First-principles data

| formula | case | method | net spin on the atom (in its Voronoi cell) [electrons] |
|---|---|---|---|
| silicon-I | interstitial Sc atom (Sc(i)), charge +2, spin 1/2, about C3v symmetry, nucleus: Si with 4 Si at 2.33 to 2.48 Å and 1 Sc at 2.49 Å, 2.49 Å from the atom with the most spin | DD-PBE0 on HSE06 geometries | 0.026 |